DFT results

PBE run on Ga4BiSb3 (#107) finished: N(E) within ~0.4 eV of EF = 0.358 states/eV per atom, polycrystalline shear modulus in the Voigt-Reuss-Hill approximation = 9.19 GPa, VRH Young's modulus = 24.72 GPa, highest Γ-point phonon frequency of the simulation cell = 180.5 1/cm, enthalpy of mixing ΔH_mix from the P4/nmm end members GaBi and GaSb = 1.767 meV/atom, polycrystalline Poisson's ratio ν (Hill average) = 0.345
PBE run on PdPtGeSi (#31) finished: N(E) within ~0.4 eV of EF = 0.258 states/eV per atom
LDA run on TiCu6Ni (#25) finished: N(E) within ~0.4 eV of EF = 0.698 states/eV per atom
PW91 run on Ru3IrO8 (#47), Sb at the Ru position (site 1 of 3), on 1 of 6 sublattice sites finished: N(E) within ~0.4 eV of EF = 0.556 states/eV per atom
PW91 run on ordered TiGe0.5Si1.5 (#5), As at the Si position (next to 5 Si and 5 Ti), 5.56% As doping finished: N(E) within ~0.4 eV of EF = 0.351 states/eV per atom
r2SCAN+rVV10 run on Ta3Mo (#123) finished: N(E) within ~0.4 eV of EF = 0.984 states/eV per atom
r2SCAN run on WMo3N4 (P-6m2), S substituting for N (next to 3 Mo and 3 W), 25% S finished: N(E) within ~0.4 eV of EF = 0.523 states/eV per atom
PBE run on Hf4TiCN4 (#8), neutral N monovacancy (site 1 of 4), periodic cell with 30 atoms finished: N(E) within ~0.4 eV of EF = 0.302 states/eV per atom